transition-state theory on r2SCAN+rVV10 gives the reaction Hf(OtBu)4 → C16H35HfO4* + H* (by C-H scission; Hf(OtBu)4 = tetrakis(tert-butoxo)hafnium) at a full inhibitor layer of trimethoxy(propyl)silane (bound by Si(nPr)(OMe)3 → SiC6H15O3* + ½ H2; 1.9 per nm²), less one molecule per cell, on clean (0001) surface of ruthenium (10 Pa gas pressure, 1.57 nm² cell) (remark: not checked against measurements; assumes that the H is carried off; with estimated vibrations) a log10 of the net rate per site in s⁻¹ at 150 °C, ignoring competing reactions of 3.2, a log10 of the net rate per site in s⁻¹ at 250 °C, ignoring competing reactions of 1.5 and a log10 of the net rate per site in s⁻¹ at 350 °C, ignoring competing reactions of 0.4.
PW6B95-D3(BJ)//ωB97X-D3(BJ) gives the homogeneous gas-phase protolytic reaction between Al(CH3)2Cl and HCOOH producing Al(HCOO)(CH3)2 and HCl (remark: the same calculation in ωB97M-V missed its lab check on activation energies) an activation enthalpy ΔH‡ at 298 K for the singlet pathway from isolated reactants of -19.1 kJ/mol.
rev-vdW-DF2//r2SCAN+rVV10 gives the reaction MoO2(acac)2 → MoO2(acac)* + acac* (with further changes of bonds; MoO2(acac)2 = bis(acetylacetonato)dioxomolybdenum) on amorphous MoO3 with 4.1 OH/nm² (model of the native oxide on Mo) (in-plane cell area 1.46 nm²) (remark: not checked against measurements; one patch of a glass that a learned potential made) a reaction energy from the separated reactants to the adsorbed products of -1.18 eV.
r2SCAN+rVV10 gives the reaction Si-O + HCl → Si-Cl + H-O of one molecule with one Si-O bond in phosphosilicate glass with one P to eight Si (modelled as Si32P4O74) (mean over 3 typical bonds) (remark: barely checked against measurements; the glass is a bond-switching model; probably about 0.2 eV too low, to judge by coupled cluster on molecules; at some sites a higher saddle may lie on the way) a transition-state energy relative to the gas-phase molecule and pristine glass of 1.72 eV and an E_act with respect to the molecule's most favorable state next to the bond of 1.97 eV.
r2SCAN meta-GGA gives an O atom (bonded to 3 Ga; 3.23 Å from the defect) at an O vacancy holding one H (charge -1; as H on metal; the missing O was bonded to 1 In and 2 Ga; nearest metals Ga at 1.9 Å, Ga at 2.0 Å, In at 2.2 Å, In at 3.1 Å and Ga at 3.2 Å) in In-Ga-O in the amorphous phase (In:Ga at. ratio 1:1) (remark: such values missed their lab check; a learned potential made the glass; it may ionize in a larger cell; metals trap two of the electrons, and in HSE06 such forms are almost never as stable as charge +1) a ¹⁷O QCC (C_Q) of 5.47 MHz and an asymmetry parameter η of the electric field gradient tensor of 0.55.
RPBE//r2SCAN+rVV10 gives the etch step H2O2(g) → H2O (near the surface, with no covalent bond to it) + O (on its neighbour Si and a further Si), with the surface's Si-Si parted (the first reaction of H2O2 near the Ge-Si back bond of (*Si)2(*SiH)GeH) on Si0.5Ge0.5(100)-(2×1), with one H on each dimer atom (at a site where one Si atom starts bonded to Si at 2.35, Ge at 2.38, Ge at 2.40, Ge at 2.41 Å, 1.22 nm² cell) (remark: not checked against measurements; one random arrangement of the alloy) an E_ads before reaction (negative = bound) of 0.12 eV and an energy change from the separated reactants to the product of -4.06 eV.
ωB97M-V/SMD//B3LYP-D4 predicts that the intermediate in the aqueous cleavage of the Si-H bond of Si(OSiH3)3-H (a cluster model of silicon's native oxide) by water (helped by NH3) (3 further explicit waters, etchant at 1 mol/L, associative path; at this point: adduct) has a Si-H WBO (bond to leaving group) of 0.79, an IAO atomic charge at the Si centre of 1.61 e and an IAO partial charge of the leaving hydrogen atom of -0.25 e.
rev-vdW-DF2 gives SiBr2Cl2 on (131)-oriented C54 TiSi2 with a mixed Si/Ti terminating layer (crystal axes chosen so that a < b < c) (remark: this method missed its lab check; some starts fell apart, so it may be short-lived) an adsorption energy E_ads (negative = bound) of -0.88 eV and an energy of formation from HCl(g), SiH4(g), HBr(g) and H2(g) of -3.94 eV.
r2SCAN meta-GGA gives interstitial Na in zinc-blende ZnSe in F-43m a Bader charge of the Na atom in charge state +1 of 0.81 e.
ωB97M-V//ωB97X-D3(BJ) predicts that the gas-phase dissociative electron attachment e⁻ + Ga(CH2tBu)Cl2 → GaCl2 + CH2tBu⁻ (remark: not checked against measurements) has an E_th (thermochemical, 0 K) of 3.04 eV.
HSE06 on r2SCAN+rVV10 geometries gives La,Ta co-doped antipolar orthorhombic Pbca ZrO2 with 6.25% La and 6.25% Ta on the cation sites (fully relaxed Zr28La2Ta2O64 supercell, one special quasi-random structure) (remark: not checked against measurements) a theoretical band-gap energy (counting any defect levels) of 5.12 eV.
PBEsol ΔSCF on HSE06 geometries gives an Al atom (bonded to 5 O at 1.85 to 1.92 Å; 0.8 Å into the amorphous Al2O3 from the interface) in a stack of amorphous Al2O3 on the (11-20) surface of ZnO (remark: atoms' shifts narrowly missed their lab check; one small model of the interface; the frozen core made Al's shifts 12% off in test molecules) a ΔE_B(Al 2p) referenced to the average line position inside the a-Al2O3 layer of 0.11 eV, an initial-state contribution to the Al 2p core-level shift relative to the mean line inside the amorphous Al2O3 of 0.30 eV and a core-hole screening contribution to the Al 2p shift with respect to the average line in the interior of the amorphous Al2O3 of -0.19 eV.